Calculated properties

| formula | space group | case | theory | result |
|---|---|---|---|---|
| CuCdGaS3 | No. 9 | carriers: holes | HSE06 hybrid DFT | HSE06 hole effective mass along the lightest direction 0.37 m_0; largest principal hole effective mass (HSE06) 3.29 m_0; assured m*_DOS,h (HSE06) 1.27 m_0; hole Fermi surface complexity factor (HSE06) 1.8; assured valence-band Fermi surface complexity factor Nv*K* from HSE06 1.8; minimum vertical separation between the two highest valence bands near the VBM (HSE06) 0.17 eV |
| Pd4Ge | P-1 | (221) surface | r2SCAN meta-GGA | work function φ 4.94 eV |
| SrPd3In2 | No. 191 | (21-31) face | r2SCAN+rVV10 | specific surface energy 1.31 J/m2 |
| Ru2IrO6 | No. 150 | (10-10) face, slab: large | BEEF-vdW, on RPBE's structures | adsorption energy ΔE_S calculated with the BEEF-vdW functional -0.33 eV |
| HoPtIn | No. 189 | - | r2SCAN meta-GGA | volume 21.3 Å³ per atom |
| V6Fe7 | No. 166 | (10-14) face | r2SCAN meta-GGA | work function φ 4.08 eV |
| LiNb18Ga11 | No. 5 | - | r2SCAN meta-GGA | formation energy from the elements -0.36 eV per atom |
| Ta5Ge3 | No. 140 | (101) face | r2SCAN meta-GGA | work function φ 3.81 eV |